With r2SCAN, we obtain for Sr2CuSi [Amm2] a volume of 28 Å^3/atom.
With r2SCAN, we obtain for a Cu3Au-type TiIr3(211) slab a surface energy σ of 3.1 J m⁻².
With r2SCAN, we obtain for an YMgCu10(010) slab [Pmmm] a surface energy σ of 1.5 J m⁻².
Calculations on Fe2C [Pnnm] with r2SCAN yield a D_calc of 7.24 g cm⁻³, a decomposition energy (negative if stable) of 199 meV atom⁻¹, a cohesive energy per atom of 5.45 eV atom⁻¹ and a density of states at the Fermi level of 0.53 per eV per atom. Experimentally, Fe2C (phase not stated) has a density of 7.16 g/cm³ (X-ray density).
Calculations on an YAgBi2(112) slab [P4/nmm] with r2SCAN yield a surface energy σ of 0.6 J m⁻².
With r2SCAN, we obtain for a PbTiO3(111) slab [Amm2] a surface energy σ of 0.9 J m⁻².
Calculations on ScPdZn [P-62m] with r2SCAN yield a bulk elastic modulus of 109 GPa.
Calculations on Ni4HgSb12 [Im-3] with r²SCAN+rVV10 yield a magnetic moment of 0.0 μB/atom.
With r²SCAN+rVV10, we obtain for RaAg2GeS4 [I-42m] a heat of formation of -0.9 eV atom⁻¹.
Calculations on Pd6CuSn2 [C2/m] with r2SCAN yield a magnetic moment of 0.0 μB/atom.
Calculations on Pd5SnP [P4/mmm] with r2SCAN yield a modulus of rigidity (G) of 44 GPa and an elastic modulus (E) of 122 GPa.
Calculations on Ta3Zn3N [Fd-3m] with r2SCAN yield a heat of formation of -0.5 eV atom⁻¹.
With a hydrogen-like model (on r²SCAN's band mass), we obtain for lutetium replacing cadmium (LuCd) in Cd2OTe [I-42d] (remark: a hydrogen-like estimate) a donor level below the CBM (HSE06) of 0.00 eV and a deepest defect transition level measured from the nearer of the VBM and CBM (HSE06) of 0.00 eV.
Calculations on Pb3TiO5 [P21] with r²SCANh yield a computed E_gap of 3.6 eV.
Calculations on rhodium replacing hafnium (RhHf) in Sc4Hf3O12 [P-1] with r²SCAN, against HSE06's band edges yield a donor level below the CBM of 4.38 eV, an acceptor CTL w.r.t. VBM of 2.37 eV and an ionization energy of the deepest defect level, measured from the nearer band edge of 2.37 eV.
Calculations on Ho2Ni2Pb [Cmmm] with r2SCAN yield a volume of 20 Å^3/atom.
With r2SCAN, we obtain for a BaZnBi2(118) slab [I4/mmm] a vacuum work function of 3.4 eV.
Calculations on α-MgPd3 [I4/mmm] with r2SCAN yield a magnetic moment of 0.0 μB/atom.
Calculations on Hf2ZrN4 [Cmcm] with r²SCAN+rVV10 yield a D_calc of 10.05 g cm⁻³, a decomposition energy (negative if stable) of -9 meV atom⁻¹ and a cohesive energy per atom of 7.44 eV atom⁻¹.
With r²SCAN+U+rVV10, we obtain for NiGa2O4 [Imma] a heat of formation of -1.9 eV atom⁻¹.
Calculations on Sr5CaO6 [C2/m] with HSE06 yield a computed smallest direct gap of 4.95 eV and a computed fundamental gap including spin–orbit effects of 4.82 eV.
With PBEsol, we obtain for ThCuIn [F-43m] a bulk elastic modulus of 93 GPa.
Calculations on CaLaPd4Si4 [P4/mmm] with r2SCAN yield a modulus of rigidity (G) of 52 GPa and an elastic modulus (E) of 138 GPa.
With r²SCAN+rVV10, we obtain for ZrPdCu [I4mm] a bulk elastic modulus of 158 GPa.